Simulation summary

When PtS6TiZr [P3m1] (at p = 3 GPa) is calculated with r2SCAN+D3(BJ), the cell volume per atom is 19 Å³/atom.

We ran DFT (r2SCAN) on CsTlCu2F4 [I222] and found that its electron band mass is 1.25 m0.

We ran DFT-LDA on La2NbO8Ta [C2] and found that its calculated min. direct gap is 3.858 eV.

We ran DFT-LDA on Cu2GeO6Sn [Pmm2] (-1% isotropic strain within the (001) plane) and found that its calculated Eg is 0.0 eV.

We ran SCAN on Co2WAl3 [P-4m2] and found that its DOS within ~0.2 eV of EF is 0.897 states/eV per atom.

We ran DFT-LDA on Ga2Nb3 [P4/mbm] and found that its DOS within ~0.2 eV of EF is 0.396 states/eV per atom.

We ran OFR2 on Pt3Cu4 [R3m] (at 1.5 GPa) and found that its DOS within ~0.2 eV of EF is 0.498 states/eV per atom.

When Al2CNOSc [R-3m] is calculated with DFT (PBEsol), the heat of formation is -1.7 eV atom⁻¹.

We ran CAM-B3LYP on wurtz-stannite Cu2MgS4Si (+1.5% isotropic strain within the (100) plane) and found that its calculated min. direct gap is 5.997 eV. When unstrained Cu2MgS4Si (orthorhombic, Pmn21) is measured, the band gap is 3.2 eV.

When Li4O5U [I4/m] (+1.5% isotropic strain within the (001) plane) is calculated with DFT (r2SCAN), the out-of-plane strain normal to (001) is -0.784 %.

When CCa2IrZn [P4/mmm] (at p = 10 GPa) is calculated with DFT (r2SCAN), the calculated Eg is 0.0 eV.

When Co2Pd2Mn [I4mm] is calculated with DFT (PBEsol), the cell volume per atom is 13 Å³/atom.

We ran rVV10 on Mn2NbTe6 [C2/m] (constrained to the NbTi2Te6 lattice) and found that its DOS within ~0.2 eV of EF is 0.500 states/eV per atom, its spin polarisation in the vicinity of the Fermi level is -41.00 % and its largest local spin magnetic moment μ_spin is 2.776 μ_B.

We ran PET-MAD-S 1.6+D3(BJ) (machine-learned potential) on C6H9N3Te2 [P21] and found that its lowest zone-center optical phonon frequency (negative if imaginary) is 35.04 1/cm.

When BeHg4Te5 [I-4] (+2.4% isotropic strain within the (001) plane) is calculated with PET-OMat-S (machine-learned potential), the cell volume per atom is 34 Å³/atom.

When C10H8Cl2F2N2Pt [P-1] is calculated with HSE06+D3(BJ), the electron band mass is 3.14 m0.